α-cristobalite SiO2(101) surface with 4.9 single silanols/nm², etch step (*O)3SiF + H2S(g) → (*O)2SiF(SH) + *OH (H2S breaking the Si-O back bond), 1.63 nm² cell / r2SCAN+rVV10 / shift in the cell's outward dipole moment in the adsorbed-product state, referenced to the surface before the step: 0.11 e Å
H-covered Si(110) with one adatom bound to each topmost Si, etch step (*Si)(*SiH)2SiF + F2(g) → (*SiH)2SiF2 + *SiF (F2 breaking the Si-Si back bond), 1.25 nm² cell / r2SCAN+rVV10 / change in supercell dipole along the outward surface normal, from the pre-reaction surface to the post-reaction surface free of gaseous products: -0.21 e Å
β-Si3N4(0001) (OH: 6.0 nm⁻², NH: 6.0 nm⁻²), etch step (*N)2(*NH)Si(OH) + HF(g) → (*N)2SiF(OH)···*NH2 (HF adding across the Si-N back bond (to *NH)), 1.50 nm² cell / r2SCAN+rVV10 (remark: the surface is metastable, as it has a lower form) / shift in the cell's outward dipole moment in the adsorbed-product state, referenced to the surface before the step: 0.33 e Å
otherwise H-passivated Si(110) surface, reaction SiH2CH3* + H* → SiH2* + CH4(g) (elimination from an adsorbed fragment; the group's CH3 leaves with the other site's H) at two bonded surface atoms (Ge-SiH2CH3 and Ge-H), 1.25 nm² cell / r2SCAN+rVV10 (remark: the path's product lies well above the lowest) / Δμ⊥ per cell after the step vs. the surface before it (positive outward, any gas product removed): -0.05 e Å
F-terminated Ge(100)-(2×1) (one F per dimer atom), etch step (*Ge)2GeF2 + HF(g) → (*Ge)GeF3 + *GeH (HF breaking the Ge-Ge back bond; once the site has reacted with 1 F2), 1.28 nm² cell / r2SCAN+rVV10 / dipole change Δμ per cell along the outward surface normal (TS minus starting surface): 0.21 e Å / net charge on the reacting F atom at the transition state from Hirshfeld population analysis: -0.09 e / net charge on the reacting H atom at the transition state from Hirshfeld population analysis: 0.18 e / shift in the cell's outward dipole moment in the adsorbed-product state, referenced to the surface before the step: -0.04 e Å
NH2/NH3-terminated AlN(0001) (3:1 ratio, all topmost Al sites occupied), etch step *Al + *NH2 + HF(g) + H2O(g) → *Al-F + H2O(g) + NH3(g) (HF turning NH2 into NH3, with H2O as the proton's relay), 1.00 nm² cell / r2SCAN+rVV10 (remark: the polar slab has an unscreened field) / change in supercell dipole along the outward surface normal, from the pre-reaction surface to the post-reaction surface free of gaseous products: -0.20 e Å
H-covered Si(001)-2×1, neutral Sn atom on Si's site, 2.36 nm² cell / r2SCAN+rVV10 / change in the cell's outward dipole (with Sn in the sixth atomic layer, from the slab with Sn in the ninth atomic layer): 0.00 e Å